When the $\mathrm{V_{La}}$ defect in SrLaGaO$_4$ (strontium lanthanum gallium oxide) (space group I4mm) is calculated with r²SCAN with HSE06 band edges, the ZPL of the conduction-band-to-defect transition (initial charge state -2) is 3.15 eV, the lattice reorganization energy λ (e⁻ capture, initial q = -2) is 1.20 eV, the mean energy of the phonons coupled to electron capture by a center of charge -2 is 45 meV, the lower-bound Huang-Rhys factor for capture of an electron by the defect with charge -2 is 26.4, the classical activation energy for non-radiative electron capture by a centre of charge -2 is 0.79 eV and the free-to-bound emission peak (radiative electron capture, initial q = -2) is 1.95 eV.